Calculated properties

## indium-doped wurtzite GaN (25% of cation sites), 0 GPa, Ga₃₆In₁₂N₄₈ quasirandom supercell, single configuration
LDA results
remark: not checked against measurements
lattice parameter a: 3.239 Å
cell length c: 5.267 Å

## AlN in the flat-layer P6_3/mmc-type hexagonal structure (planarity imposed), with Ca on 16.7% and V on 8.33% of cation sites, 0 GPa, Al₃₆Ca₈V₄N₄₈ quasirandom supercell, single configuration
r²SCAN+rVV10 results
remark: not checked against measurements
lattice parameter a: 3.408 Å
cell length c: 4.286 Å

## polar orthorhombic (Pca21) ZrO2 with Fe on 6.25% of the cation sites and compensating vacancies on 1.56% of the O sites, stress-free, one quasi-random Zr30Fe2O63 cell
LDA results
remark: not checked against measurements
lattice parameter a: 5.198 Å
b-axis length: 5.003 Å
cell length c: 5.030 Å

## Li/Ti co-substituted wurtzite AlN with cation-site fractions of 4.17% Li and 8.33% Ti, 0 GPa, Al₄₂Ti₄Li₂N₄₈ quasirandom supercell, single configuration
PBEsol results
remark: not checked against measurements
lattice parameter a: 3.137 Å
cell length c: 4.980 Å